Calculated properties

compound; case; method; remark; change in the cell's outward dipole (at the transition state, from the surface before the step) [e Å]
β-Si3N4(0001) with 6.0 NH2 and 6.0 NH per nm²; "etch step (*N)2(*NH)Ti(NH2) + HCl(g) → (*N)2(*NH)TiCl + NH3(g) (HCl replacing NH2; Ti in place of the reacting Si atom), 1.50 nm² cell"; r2SCAN+rVV10; the saddle covers only a later part of the step; -0.33